Computed values

According to PBEsol, Co substituting for Cu in BaCuBiSe3 (space group P-1) (1 in 6) has a total magnetization of the cell of 2 μB and a largest atomic spin magnetic moment of 1.625 μB.
According to LDA, neutral antisite vanadium on the Hf sublattice (next to 1 C and 5 N) in VHf3CN3 (space group Amm2) (32-atom supercell, elemental reference states) (remark: doubtful: it includes the strain energy of another functional's geometry) has a defect formation energy of 2.5 eV.
According to HSE06, a (001)-oriented film of AuLa (thickness of about 9 Å, with substitution of the outermost Au by Si) has a calculated band gap of 0.0 eV.
According to HSE06, a neutral W vacancy (V_W) in WTa2Hf2C5 (space group R-3m) (calculated in a cell of 40 atoms) has an electronic density of states near the Fermi level (within about 0.4 eV) of 0.205 states/eV per atom.
According to RS-DDH, CoVGe (space group F-43m) has a calculated largest energy gap near the Fermi level of 1.106 eV and a calculated energy gap between occupied and unoccupied states of 1.106 eV.
At the r²SCAN level, the (11-20) surface plane of PtLa2Se (space group P6_3/mmc) (10.3 Å slab) shows an electronic density of states near the Fermi level (within about 0.2 eV) of 0.698 states/eV per atom.
According to optB88-vdW, the (101) surface of YB4 (space group P4/mbm) (6.9 Å film) (remark: doubtful: it includes the strain energy of another functional's geometry) has a surface energy σ of 2.6 J/m2.
At the PBEsol level, a neutral interstitial H atom (H_i) in NiHf6Se2 (space group P31m) (27-atom supercell, elemental reference states) shows a defect formation energy of -0.3 eV.
According to HSE06, the (001) surface plane of AlAg2 (space group C2/c) (11.5 Å slab) (remark: doubtful: it includes the strain energy of another functional's geometry) has a surface energy σ of 0.8 J/m2.
At the r2SCAN+D3(BJ)-ATM level, a neutral Hg vacancy in Hg2Sb2O7 (space group Fd-3m) (44-atom cell) (remark: doubtful: a missing or small moment may come from starting with too little spin, or none) shows a calculated largest energy gap near the Fermi level of 0.793 eV and a calculated energy gap between occupied and unoccupied states of 0.000 eV.
At the r²SCAN level, a neutral Rh vacancy (V_Rh) (site 3 of 5) in AlCuRh14 (space group P4/mmm) (calculated in a cell of 32 atoms) shows an average nearest-neighbor outward relaxation at the defect site of -0.026 Å and a largest atomic shift in the host crystal of 0.037 Å.
At the PET-OMat-S (machine-learned potential) level, the (010) surface of NbTi5C6 (space group C2/m) (13.8 Å film) shows a surface energy σ of 3.3 J/m2.
According to PBEsol, Zn4SbPN6 (space group Cm) has a B_0 of 163 GPa.
According to HSE06, a neutral interstitial H atom (H_i) in MnLiSb (space group P4/nmm) (calculated in a cell of 24 atoms) has a calculated largest energy gap near the Fermi level of 0.560 eV, a calculated energy gap between occupied and unoccupied states of 0.560 eV, a total magnetization of the cell of 1 μB and a largest atomic spin magnetic moment of 4.516 μB.
At the HSE06 level, Cd substituting for Ga (site 1 of 2) in In3Ga2Al3As8 (space group Cm) (1 in 6) shows an energy of substitution of 1.3 eV.
At the MACE-MPA-0+D3(BJ) (machine-learned potential) level, Hg2CdS3 (space group Cc) shows a B_0 of 56 GPa.